With r²SCAN, we obtain for YGeSb (space group Cmcm) an interband ε2 at 0.5 eV of 44, an interband ε2 at 0.75 eV of 39, an interband ε2 at 1 eV of 32, an interband ε2 at 1.25 eV of 23, an interband ε2 at 1.5 eV of 17 and an interband ε2 at 2 eV of 14.

With r²SCAN, we obtain for AuPt12Mn3 (space group P4/mmm) a Mn 3d PDOS per atom integrated over occupied states of 5.5, an occupied Mn 3d band center relative to the Fermi level of -2.90 eV, a Pt 5d PDOS per atom integrated over occupied states of 9.0, an occupied Pt 5d band center relative to the Fermi level of -3.38 eV, an Au 5d PDOS per atom integrated over occupied states of 9.6 and an occupied Au 5d band center relative to the Fermi level of -4.51 eV.

With r²SCAN, we obtain for Tc4PuAs2 (space group Cmmm) a formation energy per atom of -0.52 eV per atom.

With r²SCAN, we obtain for Hf2MnGa (space group P4/mmm) a real part of the dielectric function at 633 nm of 15 and an imaginary part of the dielectric constant at a wavelength of 633 nm of 30.